Cu2GeS3 (space group Imm2) / LDA (remark: doubtful: it includes the strain energy of another functional's geometry) / total-energy difference E − E_Cmc21: -8.680 meV per atom